DFT results

Q: What does r2SCAN+rVV10 give for La3IrBiO (space group P21/m)?
A: The ħω_p (intraband, unscreened) is 2.15 eV, the lowest principal unscreened plasma frequency is 1.36 eV, the energy of the lowest plasmon mode is 11.60 eV, the α_s (opaque sample) is 59 %, the light transmittance τ_v of a 10 nm layer is 27 % and the width of the hyperbolic frequency range is 0.00 eV.

Task: estimate the r2SCAN result for La2Ni2GeSi (space group P4mm).
Answer: ħω_p (intraband, unscreened) 3.00 eV, lowest principal unscreened plasma frequency 2.57 eV, energy of the lowest plasmon mode 14.19 eV, α_s (opaque sample) 50 %, light transmittance τ_v of a 10 nm layer 30 % and width of the hyperbolic frequency range 0.00 eV

Q: What does r2SCAN give for hexagonal Ti₃Ir₃Ge₂Si (space group No. 189)?
A: The ħω_p (intraband, unscreened) is 2.43 eV, the lowest principal unscreened plasma frequency is 1.75 eV, the energy of the lowest plasmon mode is 21.54 eV, the α_s (opaque sample) is 48 %, the light transmittance τ_v of a 10 nm layer is 20 % and the width of the hyperbolic frequency range is 0.00 eV.

Q: What does r2SCAN give for tetragonal NiPd₃Cu₄ (space group No. 123)?
A: The ħω_p (intraband, unscreened) is 5.13 eV, the lowest principal unscreened plasma frequency is 5.01 eV, the localised surface plasmon Q factor (−ε_1/ε_2) for 633 nm light is 0.53, the α_s (opaque sample) is 34 %, the light transmittance τ_v of a 10 nm layer is 25 % and the width of the hyperbolic frequency range is 0.00 eV.

Task: estimate the r2SCAN result for monoclinic ScPtAlSi (space group No. 12).
Answer: ħω_p (intraband, unscreened) 3.44 eV, lowest principal unscreened plasma frequency 3.13 eV, energy of the lowest plasmon mode 17.79 eV, α_s (opaque sample) 47 %, light transmittance τ_v of a 10 nm layer 23 % and width of the hyperbolic frequency range 0.00 eV

Task: estimate the r2SCAN result for hexagonal Zr₂NiSiP (space group No. 194).
Answer: ħω_p (intraband, unscreened) 3.66 eV, lowest principal unscreened plasma frequency 3.46 eV, energy of the lowest plasmon mode 17.71 eV, α_s (opaque sample) 50 %, light transmittance τ_v of a 10 nm layer 30 % and width of the hyperbolic frequency range 0.00 eV

Task: estimate the r2SCAN+rVV10 result for monoclinic ordered Sr₀.₅Ca₀.₅LaSe₂ (space group No. 10).
Answer: ħω_p (intraband, unscreened) 3.74 eV, lowest principal unscreened plasma frequency 3.25 eV, energy of the lowest plasmon mode 1.56 eV, extent of the optically clear region above the plasmon energy 0.00 eV, α_s (opaque sample) 62 % and light transmittance τ_v of a 10 nm layer 82 %

Task: estimate the r2SCAN result for LaNbRuGe2 (space group I-4m2).
Answer: ħω_p (intraband, unscreened) 2.93 eV, lowest principal unscreened plasma frequency 2.74 eV, energy of the lowest plasmon mode 15.78 eV, α_s (opaque sample) 48 %, light transmittance τ_v of a 10 nm layer 25 % and width of the hyperbolic frequency range 0.00 eV

Task: estimate the r2SCAN result for tetragonal SrZnGa₂Al (space group No. 119).
Answer: ħω_p (intraband, unscreened) 4.90 eV, lowest principal unscreened plasma frequency 3.33 eV, energy of the lowest plasmon mode 12.90 eV, α_s (opaque sample) 44 %, light transmittance τ_v of a 10 nm layer 16 % and width of the hyperbolic frequency range 0.00 eV

Task: estimate the r2SCAN result for Sc7Ir2Se2 (space group Imm2).
Answer: ħω_p (intraband, unscreened) 1.38 eV, lowest principal unscreened plasma frequency 0.66 eV, energy of the lowest plasmon mode 15.82 eV, α_s (opaque sample) 52 %, light transmittance τ_v of a 10 nm layer 40 % and width of the hyperbolic frequency range 0.00 eV

Task: estimate the r2SCAN result for W3Mo4 (space group I4/mmm).
Answer: ħω_p (intraband, unscreened) 7.53 eV, energy of the lowest plasmon mode 10.79 eV, α_s (opaque sample) 36 %, light transmittance τ_v of a 10 nm layer 15 %, width of the hyperbolic frequency range 0.00 eV and average imaginary part of the interband relative permittivity (800–2500 nm) 21

Q: What does r2SCAN give for rhombohedral BaSr₂Au₉ (space group No. 166)?
A: The ħω_p (intraband, unscreened) is 3.86 eV, the lowest principal unscreened plasma frequency is 3.73 eV, the localised surface plasmon Q factor (−ε_1/ε_2) for 633 nm light is 1.2, the α_s (opaque sample) is 33 %, the light transmittance τ_v of a 10 nm layer is 46 % and the width of the hyperbolic frequency range is 0.00 eV.

Q: What does r2SCAN give for Hf2Pd8P (space group Immm)?
A: The ħω_p (intraband, unscreened) is 3.19 eV, the lowest principal unscreened plasma frequency is 2.03 eV, the α_s (opaque sample) is 49 %, the light transmittance τ_v of a 10 nm layer is 21 %, the width of the hyperbolic frequency range is 0.00 eV and the average imaginary part of the interband relative permittivity (800–2500 nm) is 22.

Q: What does r2SCAN give for orthorhombic HfZn (space group No. 63)?
A: The ħω_p (intraband, unscreened) is 4.69 eV, the lowest principal unscreened plasma frequency is 3.53 eV, the energy of the lowest plasmon mode is 16.54 eV, the localised surface plasmon Q factor (−ε_1/ε_2) for 633 nm light is 0.13, the α_s (opaque sample) is 45 % and the light transmittance τ_v of a 10 nm layer is 37 %.

Task: estimate the r2SCAN result for tetragonal VMnRuGa (space group No. 99).
Answer: ħω_p (intraband, unscreened) 3.38 eV, lowest principal unscreened plasma frequency 1.15 eV, energy of the lowest plasmon mode 19.11 eV, α_s (opaque sample) 45 %, light transmittance τ_v of a 10 nm layer 16 % and width of the hyperbolic frequency range 0.06 eV

Q: What does r2SCAN give for rhombohedral CaAu₈Bi₃ (space group No. 160)?
A: The ħω_p (intraband, unscreened) is 2.51 eV, the lowest principal unscreened plasma frequency is 2.44 eV, the energy of the lowest plasmon mode is 11.29 eV, the localised surface plasmon Q factor (−ε_1/ε_2) for 633 nm light is 0.07, the α_s (opaque sample) is 40 % and the light transmittance τ_v of a 10 nm layer is 17 %.